With r²SCAN on r²SCAN+rVV10 geometries, we obtain for a Ru atom (in HO4Ru; bonded to 4 O) of reacted RuO4 (turned into HO4Ru (with H from the slab, on Ru)) on 1 ML H(fcc)/Ru(0001) (coverage 0.99 per nm²) (remark: other products may be lower) a ground-state q_Bader(Ru) of 1.88 e, a Bader charge of Ru with the core hole (hole charge included) of 1.41 e and a Bader electron gain ΔN of the adsorbate in response to core ionization (overestimates the transferred charge) of 1.10.
With r2SCAN meta-GGA, we obtain for interstitial Ru in MoN in Pnma a partial charge on ruthenium from Bader analysis of 0.33 e, a local magnetic moment on Ru of 0.0 μ_B, a relaxation volume ΔV_rel of 20.2 Å^3, a closest Ru-N contact of 1.90 Å and a closest Ru-Mo contact of 2.44 Å.
With r2SCAN meta-GGA, we obtain for a-SiO2 with one OH per six Si and one extra Ru atom (charge 0, mean over cells) (remark: the glass is a bond-switching model) a Ru Bader charge, transition-state configuration of migration of 0.57 e, a total spin moment at the transition state (TS) of the hop of 1.3 μ_B, a first-neighbor distance of Ru at the saddle point for migration of 1.74 Å and a host strain energy at the saddle point of the hop of 4.63 eV.
With r²SCAN on r²SCAN+rVV10 geometries, we obtain for a surface Ru atom (bonded to 6 Al and 4 Ru, and to Xe of the adsorbate; level with the adsorbate-free surface's top heavy atom) beside reacted XeF2 (split into Xe (on Ru), F (on Al) and F (on Al and Ru)) on clean RuAl(110) (coverage 1.00 per nm²) (remark: other products may be lower) a ground-state q_Bader(Ru) of -1.77 e and a Bader charge of Ru with the core hole (hole charge included) of -1.61 e.
With r2SCAN meta-GGA, we obtain for a single interstitial Ru atom in a-Ru70Ta30 (relaxed from the largest voids, mean over sites) (remark: a learned potential made the glass) a net atomic charge of Ru at its resting site from Bader analysis of -0.60 e, a Bader volume of Ru at rest of 15.9 Å^3, a m_Ru at the local minimum of 0.0 μ_B and a d_NN of Ru at its relaxed site of 2.50 Å.
Calculations on Ru migration by the vacancy mechanism in V2N in P-31m (on V's site, paired with a vacancy of V) with r2SCAN meta-GGA yield a net Bader charge of the Ru atom in the transition state of -0.24 e, a m_Ru at the TS of 0.0 μ_B, a relaxation volume at the saddle point of 1.1 Å^3 and a shortest Ru-N interatomic distance at the saddle point of 2.00 Å.
Calculations on a Ru atom (bonded to 4 O, and to N of the surface) of intact adsorbed RuO4 on clean TiN(100) (coverage 0.86 per nm²) with r²SCAN on r²SCAN+rVV10 geometries (remark: partly dissociated, with a bond stretched by over 18%) yield a ground-state q_Bader(Ru) of 1.18 e, a Bader charge of Ru with the core hole (hole charge included) of 0.84 e and a Bader electron gain ΔN of the adsorbate in response to core ionization (overestimates the transferred charge) of 1.10.
With r²SCAN+rVV10, we obtain for a lone ruthenium (Ru) atom on free-standing monolayer h-BN with a six-atom vacancy cluster forming one ring (where it lands) a Bader partial charge of ruthenium of 0.53 e, a μ_Ru (Hirshfeld) of 2.29 μ_B, a total spin moment M_tot of 2 μ_B, a shortest Ru–B distance d_min of 2.05 Å and a shortest Ru–N distance d_min of 2.19 Å.
Calculations on Ru_i diffusion in tetragonal Mo2N in #141 with r2SCAN meta-GGA yield a net Bader charge of the Ru atom in the transition state of -0.32 e, a m_Ru at the TS of 0.0 μ_B, a relaxation volume at the saddle point of 20.4 Å^3, a shortest Ru-N interatomic distance at the saddle point of 2.17 Å and a shortest Ru-Mo interatomic distance at the saddle point of 2.22 Å.
With r2SCAN meta-GGA, we obtain for an extra ruthenium atom in porous organosilicate glass (SiCOH) with a 2:3 methyl-to-Si ratio (charge +1, mean over cells) (remark: the glass is a bond-switching model) a Bader charge of Ru in the initial-state minimum before the hop of 0.78 e, a M_tot (initial state of migration) of 3 μ_B, a first-neighbor distance of Ru at the starting point of the migration path of 2.15 Å and a network deformation energy of the glass in the initial configuration of the diffusion hop of 0.52 eV.
With r2SCAN meta-GGA, we obtain for an extra Ru atom in amorphous Ni50Ta50 (relaxed from the largest voids, mean over sites) (remark: a learned potential made the glass) a Bader charge of Ru at the transition state of the easiest hop of -1.02 e, a Bader volume of Ru at the saddle point of the lowest-barrier hop of 17.3 Å^3, a Ru magnetic moment at the saddle point of the easiest hop of 0.0 μ_B and a first-neighbor distance of Ru at the saddle of the hop with the lowest activation energy of 2.39 Å.
Calculations on a single interstitial Ru atom in a-Ir45Ta55 (relaxed from the largest voids, mean over sites) with r2SCAN meta-GGA (remark: a learned potential made the glass) yield a net atomic charge of Ru at its resting site from Bader analysis of -0.77 e, a Bader volume of Ru at rest of 16.7 Å^3, a m_Ru at the local minimum of 0.0 μ_B and a d_NN of Ru at its relaxed site of 2.48 Å.
Calculations on a single interstitial Ru atom in a-Ta4N (relaxed from the largest voids, mean over sites) with r2SCAN meta-GGA (remark: a learned potential made the glass) yield a net atomic charge of Ru at its resting site from Bader analysis of -1.52 e, a Bader volume of Ru at rest of 19.5 Å^3, a m_Ru at the local minimum of 0.0 μ_B and a d_NN of Ru at its relaxed site of 2.44 Å.